First-principles data

crystal  theory  remark  thermochemical threshold energy at 0 K [eV]
gas-phase EI fragmentation pathway VO(OH)$_3$ + e⁻ → V(OH)$_3$ + O⁺ + 2e⁻  ωB97M-V//ωB97X-D3(BJ)  not checked against measurements; unsure, as CCSD(T) disagrees  19.47